{"formula": "YNiCu", "sg": "#51", "xc": "r2SCAN meta-GGA", "states at the Fermi level [per eV per atom]": 0.68}
{"formula": "Ru2IrGa3", "sg": "P4/mmm", "xc": "r2SCAN meta-GGA", "states at the Fermi level [per eV per atom]": 0.58}
{"formula": "La2SnAs4", "sg": "P-4m2", "xc": "r2SCAN+rVV10", "states at the Fermi level [per eV per atom]": 0.25}
{"formula": "Ag2Se", "sg": "#63", "xc": "r2SCAN meta-GGA", "states at the Fermi level [per eV per atom]": 0.098}
{"formula": "Pt5AgP2", "sg": "Immm", "xc": "r2SCAN meta-GGA", "states at the Fermi level [per eV per atom]": 0.46}
{"formula": "Sr4RhZn3", "sg": "Pmm2", "xc": "r2SCAN meta-GGA", "states at the Fermi level [per eV per atom]": 0.60}
{"formula": "YPtAl5", "sg": "#123", "xc": "r2SCAN meta-GGA", "states at the Fermi level [per eV per atom]": 0.30}
{"formula": "Y2Rh4ZnGe3", "sg": "#115", "xc": "r2SCAN meta-GGA", "states at the Fermi level [per eV per atom]": 0.64}